MgTi2Ta2O10 [P42/mnm] by MPB, on r2SCAN with the gap of HSE06 -> smallest distance between the centers of two waveguides for 450 nm light 584 nm